| formula | space group | system | functional | remark | result |
|---|---|---|---|---|---|
| CaMn2Bi2 | P21/m | (010) surface, 6.1 Å film | HSE06 | not the ground state | N(E) within ~0.2 eV of EF 0.230 states/eV per atom; spin polarisation of the electronic states near the Fermi level 39.79 %; maximum local spin moment 4.344 μ_B |
| MnFe₅Ni₆ | C2/m | (100) surface, t_film = 12.2 Å | PBEsol | - | N(E) within ~0.2 eV of EF 1.011 states/eV per atom; spin polarisation of the electronic states near the Fermi level -26.82 %; maximum local spin moment 2.834 μ_B |
| HfZr2Co3 | P-3m1 | (10-10) surface, 7.7 Å film | HSE06 | - | N(E) within ~0.2 eV of EF 0.401 states/eV per atom; spin polarisation of the electronic states near the Fermi level 12.14 %; maximum local spin moment 1.658 μ_B |
| Ti2W2C3 | C2/m | (001) surface, 10.3 Å film | SOGGA | - | N(E) within ~0.2 eV of EF 0.505 states/eV per atom |
| Fe₄ZnGa | C2/m | (100) surface, t_film = 10.5 Å | HSE06 | - | N(E) within ~0.2 eV of EF 0.293 states/eV per atom; spin polarisation of the electronic states near the Fermi level 3.65 %; maximum local spin moment 3.045 μ_B |
| Ti₃Ni₅ | P4/mmm | (110) surface, t_film = 4.3 Å | PBEsol | - | N(E) within ~0.2 eV of EF 0.977 states/eV per atom |
| Sc3Ru2Ir | P-3m1 | (10-10) surface, 11.7 Å film | r2SCAN | - | N(E) within ~0.2 eV of EF 0.531 states/eV per atom |
| YNiP2 | I-4m2 | (100) surface, 3.8 Å film | LDA | - | N(E) within ~0.2 eV of EF 0.443 states/eV per atom |
| Co₂CuAl₃ | P4/mmm | (110) surface, t_film = 10.0 Å | r2SCAN | - | N(E) within ~0.2 eV of EF 0.290 states/eV per atom; spin polarisation of the electronic states near the Fermi level -9.39 %; maximum local spin moment 1.273 μ_B |
| Pd₃Au₃Ga₂ | P6̄2m | (101̄0) surface, t_film = 18.3 Å | PBEsol | - | N(E) within ~0.2 eV of EF 0.381 states/eV per atom |
| CoPdSi | P4/nmm | (100) surface, t_film = 10.5 Å | r²SCAN+rVV10 | - | N(E) within ~0.2 eV of EF 0.491 states/eV per atom; spin polarisation of the electronic states near the Fermi level 6.86 %; maximum local spin moment 1.459 μ_B |
| La₄AgAl | P4/mmm | (110) surface, t_film = 5.4 Å | r²SCAN+rVV10 | - | N(E) within ~0.2 eV of EF 1.021 states/eV per atom |